DFT results

At the r²SCAN level, rhombohedral lanthanum titanium nitride LaTiN2 [#166] (spin-orbit: if heavy) shows a r2SCAN electron-phonon resistivity at 300 K in the lowest-resistivity direction, including any SOC correction of 30.81 uOhm cm, a maximum-to-minimum directional resistivity ratio from r2SCAN with any spin-orbit coupling correction of 1.09, a r2SCAN Ziman electron-phonon resistivity at 77 K, SOC-corrected where applicable of 4.08 uOhm cm, a (1/ρ)(dρ/dT) of the phonon-limited resistivity at 300 K in r2SCAN with any SOC correction of 0.404 % per K, a Drude relaxation time at 300 K (r2SCAN, with any spin-orbit correction) of 5.7 fs and a plasma frequency (r2SCAN, with any SOC correction) of 5.20 eV. According to r²SCAN, tetragonal intermetallic ZrNbTc [#107] has a r2SCAN electron-phonon resistivity at 300 K in the lowest-resistivity direction, including any SOC correction of 9.52 uOhm cm. At the r²SCAN level, orthorhombic intermetallic MgZr3 [#63] shows a r2SCAN electron-phonon resistivity at 300 K in the lowest-resistivity direction, including any SOC correction of 101.27 uOhm cm. At the r²SCAN level, C49 TiSi2 [#63] shows a r2SCAN electron-phonon resistivity at 300 K in the lowest-resistivity direction, including any SOC correction of 13.12 uOhm cm. According to r²SCAN, hexagonal magnesium iron aluminum silicide Mg3FeAl9Si5 [#189] has a r2SCAN electron-phonon resistivity at 300 K in the lowest-resistivity direction, including any SOC correction of 47.30 uOhm cm. According to r²SCAN, ScPd [Pm-3m] has a r2SCAN electron-phonon resistivity at 300 K in the lowest-resistivity direction, including any SOC correction of 10.77 uOhm cm. At the r²SCAN level, orthorhombic barium lanthanum oxide Ba2LaO3 [#71] shows a r2SCAN electron-phonon resistivity at 300 K in the lowest-resistivity direction, including any SOC correction of 29.83 uOhm cm. According to r²SCAN, rhombohedral indium titanium nitride In2Ti5N3 [#166] has a r2SCAN electron-phonon resistivity at 300 K in the lowest-resistivity direction, including any SOC correction of 54.18 uOhm cm. According to r²SCAN, RhPd [R-3m] has a r2SCAN electron-phonon resistivity at 300 K in the lowest-resistivity direction, including any SOC correction of 10.99 uOhm cm. According to r²SCAN, orthorhombic samarium zinc oxide Sm3ZnO [#63] has a r2SCAN electron-phonon resistivity at 300 K in the lowest-resistivity direction, including any SOC correction of 84.65 uOhm cm. According to r²SCAN, tetragonal Ho4As3S [#139] has a r2SCAN electron-phonon resistivity at 300 K in the lowest-resistivity direction, including any SOC correction of 17.80 uOhm cm. According to r²SCAN, La3AlBr3 [Pm-3m] has a r2SCAN electron-phonon resistivity at 300 K in the lowest-resistivity direction, including any SOC correction of 31.46 uOhm cm. According to r²SCAN, La2Pd3Si [Pmm2] has a r2SCAN electron-phonon resistivity at 300 K in the lowest-resistivity direction, including any SOC correction of 56.54 uOhm cm. According to r²SCAN, YZr4N5 [I4/m] has a r2SCAN electron-phonon resistivity at 300 K in the lowest-resistivity direction, including any SOC correction of 17.55 uOhm cm. At the r²SCAN level, orthorhombic intermetallic Nb3Mo2Ru [#65] shows a r2SCAN electron-phonon resistivity at 300 K in the lowest-resistivity direction, including any SOC correction of 12.57 uOhm cm. At the r²SCAN level, ScTi2Cu4 [I4/mmm] shows a r2SCAN electron-phonon resistivity at 300 K in the lowest-resistivity direction, including any SOC correction of 20.16 uOhm cm.